First-principles data

A N-on-O substitution (site 2 of 2) in BaZrO3 (#140) (doped with 16.7% nitrogen) was studied in PBEsol, where its total spin moment per cell equals 1 Bohr magnetons.

Within PW91+U, a Sb-on-Hf substitution in HfSnO4 (#141) (site fraction 1/4) (remark: doubtful) is found to have a total spin moment per cell of 0.104 Bohr magnetons and a highest spin moment of any atom of 0.027 Bohr magnetons.

The neutral P vacancy in ordered In0.75Al0.25P0.75As0.25 (#160) (32-atom supercell) was studied in WC (remark: doubtful: the moment doesn't fit the electron count, so bands are partly filled on this k-mesh), where its total spin moment per cell equals 0.731 Bohr magnetons and its highest spin moment of any atom equals 0.200 Bohr magnetons.

A Te-on-Cl substitution in Cs2AgYCl6 (#139) (site fraction 1/18) was studied in PBE, where its total spin moment per cell equals 1 Bohr magnetons and its highest spin moment of any atom equals 0.896 Bohr magnetons.

Within PBEsol, P substituting for O (next to 2 Al, 1 Ga and 1 In) in InGaAl2O6 (Cm) (1 in 18) is found to have a total spin moment per cell of 1 Bohr magnetons and a highest spin moment of any atom of 0.278 Bohr magnetons.

Within PBEsol, a neutral Zn vacancy in MgZnSiO4 (I212121) (28-atom cell) is found to have a total spin moment per cell of 2 Bohr magnetons and a highest spin moment of any atom of 0.244 Bohr magnetons.

The neutral H vacancy (site 1 of 3) in H5As3O10 (#2) (36-atom supercell) was studied in rev-vdW-DF2, where its total spin moment per cell equals 1 Bohr magnetons and its highest spin moment of any atom equals 0.501 Bohr magnetons.

Within revPBE, a Se-on-Br substitution in LiBr (#139) (+2% biaxial strain in the (001) plane, 1/16 doping) is found to have a total spin moment per cell of 1 Bohr magnetons and a highest spin moment of any atom of 0.683 Bohr magnetons.

The neutral Hf vacancy in HfGeO4 (#65) (24-atom supercell) was studied in PBE (remark: doubtful: the moment doesn't fit the electron count, so bands are partly filled on this k-mesh), where its total spin moment per cell equals 3.626 Bohr magnetons and its highest spin moment of any atom equals 0.681 Bohr magnetons.

The neutral Zn vacancy in ordered Mg0.5Zn0.5O (#166) (28-atom supercell) was studied in PBEsol+D3(BJ), where its total spin moment per cell equals 1.947 Bohr magnetons and its highest spin moment of any atom equals 0.168 Bohr magnetons.

Within rev-vdW-DF2, a Sn-on-B substitution (site 1 of 2) in BN (#187) (site fraction 1/18) is found to have a total spin moment per cell of 1 Bohr magnetons and a highest spin moment of any atom of 0.316 Bohr magnetons.

Ga substituting for Si (site 1 of 2) in GeSi3O8 (C2) (1 in 6) was studied in WC, where its total spin moment per cell equals 1 Bohr magnetons and its highest spin moment of any atom equals 0.134 Bohr magnetons.

As substituting for S in a sheet of GaSBr (25% As) was studied in PBEsol (remark: doubtful), where its total spin moment per cell equals 0.197 Bohr magnetons and its highest spin moment of any atom equals 0.035 Bohr magnetons.

Within mBJ, Pb substituting for In (site 1 of 4) in In5Al3P7As (Cm) (20% Pb) (remark: doubtful: the moment doesn't fit the electron count, so bands are partly filled on this k-mesh) is found to have a total spin moment per cell of 0.500 Bohr magnetons and a highest spin moment of any atom of 0.061 Bohr magnetons.

An Al-on-Zn substitution (next to 3 S and 1 Se) in ordered ZnSe0.5S0.5 (#156) (site fraction 1/16) was studied in r2SCAN+rVV10 (remark: doubtful), where its total spin moment per cell equals 0.002 Bohr magnetons and its highest spin moment of any atom equals 0.000 Bohr magnetons.

A C-on-N substitution in AlN (site fraction 1/18) was studied in PBEsol, where its total spin moment per cell equals 1 Bohr magnetons and its highest spin moment of any atom equals 0.328 Bohr magnetons.